DFT results

N vacancy close to the SiO2/Al0.25Ga0.75N interface for the two polar orientations of Al0.25Ga0.75N, 5.9 Å into Al0.25Ga0.75N from interface 2, N-polarity (000-1) face of Al0.25Ga0.75N touching SiO2, 2 bonds to Al and 2 to Ga by HISS (remark: one site in one model; shallow levels aren't counted) -> stable charge state at the VBM of Al0.25Ga0.75N 3 e, lowest-energy charge state with the Fermi level at the Al0.25Ga0.75N CBM -1 e
silicon dangling bond bonded to three N with As substituted for the silicon atom, near the interface of Si3N4 on the polar faces of Al0.25Ga0.75N, 1.0 Å deep in a-Si3N4 on N-face Al0.25Ga0.75N (000-1), interface 2 by TASK (remark: one site in one model; shallow levels aren't counted; includes a wider rearrangement of the stack) -> stable charge state at the VBM of Al0.25Ga0.75N 1 e, lowest-energy charge state with the Fermi level at the Al0.25Ga0.75N CBM -2 e